{"compound": "interstitial O near the interface of amorphous HfO2 on amorphous InGaZn4O7", "system": "0.5 Å into the amorphous InGaZn4O7 from interface 1, bonded to 2 O at charge +2, bonded to 2 Hf + 1 Zn at charge -2", "method": "TASK", "remark": "one site in one model; a metastable level in HSE06; the glass itself may hold the carrier; the defect moves or rebonds away from this site; the same calculation in HSE06 missed its lab check", "(0/-1) charge transition level above the VBM of amorphous InGaZn4O7 [eV]": 0.93}
{"compound": "N_O with added H near the a-Al2O3/a-InGaZn4O7 interface", "system": "0.3 Å into the amorphous Al2O3 from interface 1", "method": "TASK", "remark": "one site in one model; one charge is only metastable; the same calculation in HSE06 missed its lab check", "(0/-1) charge transition level above the VBM of amorphous InGaZn4O7 [eV]": 4.89, "(0/-2) charge transition level above the VBM of amorphous InGaZn4O7 [eV]": 3.09}